{"formula": "2H-NbS2", "sg": "P63/mmc", "case": "substitutional Cl on the S site (ClS), 1/16 substitution", "xc": "HSE06+D3(BJ)", "remark": "doubtful: the cells may differ in a second way, such as a distortion that only some of them made, so their differences needn't come from the stated change", "DOS within ~0.4 eV of E_F [states/eV per atom]": 0.425}
{"formula": "orthorhombic Ag2SbSeTe2", "sg": "Cmc21", "xc": "LDA", "DOS within ~0.4 eV of E_F [states/eV per atom]": 0.640}
{"formula": "Sc4GeS2", "sg": "P21/m", "case": "Pb substituting for Ge, 1 in 4", "xc": "PBEsol", "DOS within ~0.4 eV of E_F [states/eV per atom]": 0.645}
{"formula": "Sr2AgZn", "sg": "P4/mmm", "xc": "r2SCAN", "DOS within ~0.4 eV of E_F [states/eV per atom]": 0.719}
{"formula": "NbIr3", "sg": "Pm-3m", "case": "Co substituting for Ir, 16.7% Co", "xc": "LDA", "DOS within ~0.4 eV of E_F [states/eV per atom]": 0.583}
{"formula": "monoclinic C5GeSi6", "sg": "Pm", "case": "neutral vacant C site (VC) (site 4 of 5), supercell size: 24 atoms", "xc": "r2SCAN", "DOS within ~0.4 eV of E_F [states/eV per atom]": 0.108}
{"formula": "tetragonal yttrium gallium antimonide (YGa2Sb)", "sg": "P4/mmm", "case": "substitutional Sn on the Sb site (SnSb), 1/8 substitution", "xc": "r2SCAN+SOC", "DOS within ~0.4 eV of E_F [states/eV per atom]": 0.357}
{"formula": "tetragonal strontium iridium platinum germanide (Sr2IrPt3Ge4)", "sg": "P-4m2", "case": "neutral Ge self-interstitial (Ge_i), supercell size: 30 atoms", "xc": "HSE06", "DOS within ~0.4 eV of E_F [states/eV per atom]": 0.326}
{"formula": "Mg3Ir2RhSn3", "sg": "P-62m", "case": "neutral Sn vacancy, 27-atom cell", "xc": "HSE06", "DOS within ~0.4 eV of E_F [states/eV per atom]": 0.387}
{"formula": "rhombohedral Co-Ni-Cu compound Co4NiCu3", "sg": "R-3m", "case": "neutral vacant Ni site (VNi), supercell size: 32 atoms", "xc": "LDA", "DOS within ~0.4 eV of E_F [states/eV per atom]": 1.206, "degree of spin polarisation around E_F [%]": -63.88, "total spin magnetic moment of the cell [μ_B]": 25.75, "largest local magnetic moment (spin contribution) [μ_B]": 1.554}
{"formula": "AgCu3", "sg": "R-3m", "case": "Li substituting for Ag, 12.5% Li", "xc": "PBEsol", "DOS within ~0.4 eV of E_F [states/eV per atom]": 0.277}
{"formula": "cubic Zr-Cu-Al compound ZrCu4Al", "sg": "F-43m", "case": "substitutional Cd on the Al site (CdAl), dopant: Cd, 12.5%", "xc": "HISS", "DOS within ~0.4 eV of E_F [states/eV per atom]": 0.402}
{"formula": "cubic Ti-Fe-Ni-Al compound TiFeNiAl", "sg": "F-43m", "case": "neutral vacant Ti site (VTi), supercell size: 32 atoms", "xc": "LDA", "DOS within ~0.4 eV of E_F [states/eV per atom]": 0.786, "degree of spin polarisation around E_F [%]": 0.22, "total spin magnetic moment of the cell [μ_B]": 2.299, "largest local magnetic moment (spin contribution) [μ_B]": 0.434}
{"formula": "rhombohedral lanthanum cobalt copper oxide (La2CoCuO6)", "sg": "R-3", "xc": "PBEsol", "DOS within ~0.4 eV of E_F [states/eV per atom]": 0.534, "degree of spin polarisation around E_F [%]": -74.52, "largest local magnetic moment (spin contribution) [μ_B]": 0.861}
{"formula": "tetragonal Ta-W-Ru compound Ta2W2Ru", "sg": "I4/mmm", "case": "neutral vacant Ru site (VRu), supercell size: 25 atoms", "xc": "rMS-RPBEl", "DOS within ~0.4 eV of E_F [states/eV per atom]": 0.542}
{"formula": "orthorhombic Pd-Al compound PdAl3", "sg": "Pnma", "xc": "HSE06", "DOS within ~0.4 eV of E_F [states/eV per atom]": 0.222}